nickeline (NiAs) / GGA-PBEsol / DOS within ~0.2 eV of E_F: 0.553 states/eV per atom / average Fermi velocity: 5.749 10⁵ m/s / directionally averaged bare plasma frequency: 6.497 eV / basal-plane Drude plasma energy ħω_p: 6.443 eV / c-axis Drude plasma frequency: 6.602 eV / ρ_0λ averaged over transport directions: 8.164 10⁻¹⁶ Ω m²